| Formula | Symmetry | Functional | D(E) averaged from about 0.4 eV below to about 0.4 eV above E$_{F}$ [states/eV per atom] |
|---|---|---|---|
| Cu$_{4}$MgCd$_{3}$Bi$_{4}$ | P-43m, no. 215 | r2SCAN | 0.302 |
| Ga$_{3}$PAs$_{2}$ | C2/c, no. 15 | r2SCAN | 0.443 |